Calculated properties

r²SCAN run on an Al vacancy near the interface of SiO2 on the polar faces of Al0.25Ga0.75N, 3.9 Å into the Al0.25Ga0.75N from interface 2, the N face, (000-1), of Al0.25Ga0.75N against SiO2, at a site bonded to 4 N (remark: one site in one model; not converged with the cell's size; an unsure charge correction; the same calculation in HSE06 missed its lab check) finished: transition level above valence band of Al0.25Ga0.75N (-2/-3) = 1.63 eV